Calculated properties

| Formula | System | Functional | Zero-point energy [eV] |
|---|---|---|---|
| gaseous TiCl2I | name: dichloroiodotitanium | ωB97X-D3(BJ) | 0.092 |
| gaseous Si(nPr)(OMe)2 | name: dimethoxo(propyl)silicon | ωB97X-D3(BJ) | 4.908 |